| Compound | Space group | System | Theory | Remark | Result |
|---|---|---|---|---|---|
| Hf2MnPd9 | P4/mmm | - | HSE | - | DOS within ~0.4 eV of EF 0.258 states/eV per atom; spin polarization near EF -2.78 %; maximum local spin moment 4.531 Bohr magnetons |
| delafossite CuGaO2 | R-3m | Na substituting for Ga, 7.69% Na | GGA-PBEsol | - | total spin moment ms of the cell 2 Bohr magnetons; maximum local spin moment 0.144 Bohr magnetons |
| K2Te3 | Pnma | selenium-for-tellurium substitution (6-fold site), 1 of 24 replaced | HSE12s | - | calculated widest DOS gap near the Fermi level EF 1.128 eV; calculated E_LUMO − E_HOMO 1.128 eV |
| In2S2Se | - | neutral vacant sulfur site in a sheet, 35-atom simulation cell, with respect to the elemental phases | GGA-PBEsol | - | ΔEf 1.56 eV |
| Pd5Ag2Te | I4mm | neutral Te vacancy, 32-atom cell | r²SCAN | - | average outward breathing displacement of the defect's nearest neighbours -0.022 Å; largest displacement of a host atom 0.129 Å |
| ScNi2Zn10 | P-1 | silver-for-nickel substitution, 1 of 4 replaced | r²SCAN | - | DOS within ~0.4 eV of EF 0.403 states/eV per atom |
| LaIr2Zn2B | P4/mmm | neutral vacant lanthanum site, cell size N_atoms = 24 | vdW-DF-cx | - | DOS within ~0.4 eV of EF 0.353 states/eV per atom |
| RuCo2PtAl4 | Cmmm | neutral vacant cobalt site, cell size N_atoms = 32 | r²SCAN | doubtful | average outward breathing displacement of the defect's nearest neighbours -0.047 Å; largest displacement of a host atom 0.052 Å |
| SrNb2O6 | C2/m | chlorine-for-oxygen substitution (site 1 of 3), 1 of 18 replaced | DFT-LDA | - | total spin moment ms of the cell 1 Bohr magnetons; maximum local spin moment 0.620 Bohr magnetons |
| Sc2FeCo3 | - | (10-10) surface slab, ~8 Å thick, indexed on the ordered crystal's axes, outermost Sc replaced by Zr | GGA-PBEsol | - | vacuum work function 3.70 eV |
| Ir2Rh2Zn2AlIn | P-42m | - | BEEF-vdW | - | formation energy -0.46 eV atom⁻¹ |
| VWMo2Si8(0 1 0) | Cmm2 | 7.8-Å-thick slab | r²SCAN | - | surface energy per unit area 2.41 J/m^2 |
| Pb3SnSSe3 | Pmm2 | - | r²SCAN | - | lattice constant a 4.296 Å; unit cell dimension b 6.097 Å; length of lattice vector c 8.762 Å |
| SrCuSF | P4/nmm | bismuth-for-sulfur substitution, 1 of 8 replaced | HLE16 | doubtful | total spin moment ms of the cell 0.994 Bohr magnetons |
| L12 TiAl3 | Pm-3m | - | GGA-PBEsol | - | DOS within ~0.2 eV of EF 0.592 states/eV per atom; ⟨vF⟩ 5.206 10⁵ m/s |
| Sc3CoIn | P63/mmc | - | PBEsol+DMFT | - | largest paramagnetic-state d-shell local moment at long times 0.056 Bohr magnetons; largest unscreened (instantaneous) d-shell local moment 1.367 Bohr magnetons; quasi-particle mass in units of the bare band mass 1.024 |
| HfNb2TiO8 | Imm2 | - | GGA-PBEsol | - | mean atomic volume 11.6 A^3/atom |
| Ag2CuAl2 | R3m | (11-20) surface, 7.1 Å film | r²SCAN | - | calculated band gap 0.00 eV |
| Ru2Co7Cu7 | P3m1 | - | MACE-MPA-0 (machine-learned potential) | - | formation energy 0.13 eV atom⁻¹ |
| Ti2VAu | P42/mmc | neutral vanadium-on-titanium antisite, cell size N_atoms = 32 | HSE | - | DOS within ~0.4 eV of EF 0.714 states/eV per atom |
| CaCu2GaGe | Imm2 | neutral germanium-on-copper antisite (5-fold site), cell size N_atoms = 25 | r²SCAN | - | DOS within ~0.4 eV of EF 0.311 states/eV per atom |
| CoRh2Se2S2 | Imma | - | GGA-PBEsol | - | mean atomic volume 16.6 A^3/atom |
| Li7TaO6 | R3 | Si substituting for Li (site 3 of 3), 3.57% Si | MVS | - | total spin moment ms of the cell 1 Bohr magnetons |
| ZrZn3 | P63/mmc | (0001) surface, 10.8 Å film | HSE | doubtful: it includes the strain energy of another functional's geometry | surface energy per unit area 1.51 J/m^2 |
| ZrPdIn2 | Cmcm | (001) surface, 10.4 Å film | GGA-PBEsol | - | vacuum work function 4.13 eV |
| K3PdH5 | P4/mbm | Ag substituting for K (10-fold site), 1 in 12 | MACE-MPA-0 (machine-learned potential) | - | substitution energy 1.13 eV |
| Rb2K2BeAs2 | - | (11-20) surface slab, film thickness ~8 Å, plane indexed on the ordered lattice | HSE | - | CBM depth below vacuum 2.23 eV |
| Zn3SSeTe | Imm2 | chlorine-for-selenium substitution, 1 of 5 replaced | GGA-PBEsol | - | substitution energy 1.19 eV |
| Nb4WSi3(1 0 1) | I4/mcm | 9.0-Å-thick slab | HSE | - | calculated band gap 0.00 eV |
| TiMoNi2Al4 | Pmm2 | neutral vacant nickel site (next to 6 Al, 4 Ni and 2 Ti), cell size N_atoms = 32 | SG4 | - | DOS within ~0.4 eV of EF 0.666 states/eV per atom |
| Y2NBi | - | (100) surface slab, ~11 Å thick, indexed on the ordered crystal's axes, outermost Y replaced by Al | GGA-PBEsol | - | vacuum work function 3.76 eV |
| K2SnBr4(1 1 0) | C2/m | 8.1-Å-thick slab | r²SCAN+D3(BJ)-ATM | - | ionization potential 6.16 eV |